Simulation summary

In the lab, unstrained Bi2O3 (α, monoclinic, P21/c) shows a band gap of 2.85 eV. Within DFT-r2SCAN, HP-Bi2O3 ((10-10) in-plane biaxial strain of +0.8%) is found to have a computed band gap of 2.13 eV.